DFT results

formula; symmetry; theory; remark; excess enthalpy over a mechanical mixture of Im-3m K4Br3Cl and Im-3m K4I3Cl [meV/atom]
K4IBr2Cl; I4/mmm; PBEsol; doubtful: the cell and its end members may not have kept one structure; 11.15